r²SCAN+rVV10 predicts that a loss peak (mostly the O-H stretch of OH bonded to Si) in the infrared difference spectrum (after less before, reacting groups only, field normal to the surface, 20 cm-1 line width) of the step O-H* + RuCp2 → O-Ru(C5H5)* + CpH on hydroxylated α-cristobalite SiO2(101) (single silanols, 4.9 OH/nm²) (1.6 nm² supercell) (remark: not checked against measurements; the product may have lower forms) has a decrease in IR intensity per cell (single-line equivalent, matched by peak height) of 7.6 km/mol.